First-principles data

Compound & Symmetry & System & Method & Remark & Result \\
\hline
trigonal GeSi3C3Sn & P3m1 & neutral Cu interstitial defect, 32-atom cell & LAK & - & density of states within about 0.4 eV of the Fermi level 0.118 states/eV per atom \\
monoclinic MoTe2 & - & neutral C interstitial defect, 24-atom cell & r2SCAN+D3(BJ) & - & density of states within about 0.4 eV of the Fermi level 0.294 states/eV per atom \\
hexagonal MoTaS4 & P-6m2 & neutral Mo vacancy, 24-atom cell & vdW-DF-C09 & - & density of states within about 0.4 eV of the Fermi level 0.687 states/eV per atom \\
MoSn3O8 & Cmmm & - & r2SCAN & - & density of states within about 0.4 eV of the Fermi level 0.115 states/eV per atom; spin polarisation near the Fermi level 82.23 %; largest spin moment on one atom 1.019 μB \\
orthorhombic FeTe2 & - & Co incorporated on the Fe sublattice, 25% Co & PBEsol & - & density of states within about 0.4 eV of the Fermi level 0.530 states/eV per atom \\
orthorhombic RuB2 & - & neutral B-on-Ru antisite, 24-atom cell & r2SCAN & - & density of states within about 0.4 eV of the Fermi level 0.218 states/eV per atom \\
cubic Ru3Rh & Pm-3m & - & LDA (VWN) & - & density of states within about 0.4 eV of the Fermi level 1.017 states/eV per atom \\
hexagonal Ni3N & - & - & r2SCAN & - & density of states within about 0.4 eV of the Fermi level 0.645 states/eV per atom \\
Hf2Zr3MoN6 & Pm & - & r2SCAN & - & density of states within about 0.4 eV of the Fermi level 0.363 states/eV per atom \\
Ga2NP & R3m & C substituting for N, 1 in 7 & LDA & - & density of states within about 0.4 eV of the Fermi level 0.102 states/eV per atom \\
monoclinic ZrInC2 & P2/m & - & MS2 & - & density of states within about 0.4 eV of the Fermi level 0.434 states/eV per atom \\
cubic Ni3RuSi8 & Pm-3m & neutral Ni vacancy, 24-atom cell & PBEsol & - & density of states within about 0.4 eV of the Fermi level 0.260 states/eV per atom \\
Ni2CuSn & Amm2 & - & PBE & - & density of states within about 0.4 eV of the Fermi level 0.607 states/eV per atom \\
monoclinic ordered Si2.5Ge0.5C2 & Cm & N incorporated on the C sublattice (site 4 of 4), 8.33% N & PBEsol & - & density of states within about 0.4 eV of the Fermi level 0.130 states/eV per atom \\
LiPt3CdZn3 & P-4m2 & neutral Zn vacancy (next to 4 Cd, 4 Pt and 4 Zn), 32-atom cell & WC & - & density of states within about 0.4 eV of the Fermi level 0.333 states/eV per atom \\
monoclinic SrCa5 & C2/m & - & vdW-DF-cx & - & density of states within about 0.4 eV of the Fermi level 1.112 states/eV per atom \\
hexagonal ordered Ta0.5Nb0.5C & P-6m2 & - & PBE & - & density of states within about 0.4 eV of the Fermi level 0.374 states/eV per atom \\
hcp Cu & P63/mmc & neutral B interstitial, 36-atom cell & r2SCAN & - & density of states within about 0.4 eV of the Fermi level 0.303 states/eV per atom \\
tetragonal WSi2 & I4/mmm & Nb substituting for W, under -2.4% of biaxial strain in the (001) plane, 1 in 9 & PBEsol & - & density of states within about 0.4 eV of the Fermi level 0.183 states/eV per atom \\
monoclinic HfWO5 & Pm & neutral native W interstitial, 28-atom cell & PW91 & - & density of states within about 0.4 eV of the Fermi level 0.301 states/eV per atom \\
hcp Co & P63/mmc & - & PBEsol & doubtful & density of states within about 0.4 eV of the Fermi level 0.912 states/eV per atom \\
Au5Sn & R32 & neutral Sn-on-Au antisite (next to 9 Au and 3 Sn), 24-atom cell & PBE & doubtful & density of states within about 0.4 eV of the Fermi level 0.303 states/eV per atom \\
rock-salt NiO & - & Li incorporated on the Ni sublattice, 12.5% Li & PBEsol & not the ground state; doubtful & density of states within about 0.4 eV of the Fermi level 0.782 states/eV per atom; net spin moment of the cell 3.812 μB; largest spin moment on one atom 1.511 μB \\
body-centered tetragonal In & - & neutral N interstitial defect, 27-atom cell & AM05 & - & density of states within about 0.4 eV of the Fermi level 0.449 states/eV per atom \\